DFT results

hydrogen-covered germanium (111) surface, neutral Se atom on Ge's site, 1.25 nm² surface cell / RPBE//r2SCAN+rVV10 (remark: r2SCAN+rVV10 missed its lab check) / segregation energy from the eighth atomic layer to the top atomic layer (negative if favourable) -0.53 eV / segregation energy from the eighth atomic layer to the fourth atomic layer (negative if favourable) 0.01 eV / segregation energy from the eighth atomic layer to the top atomic layer, with that site's H gone to the gas as ½ H2 (negative if favourable) -1.32 eV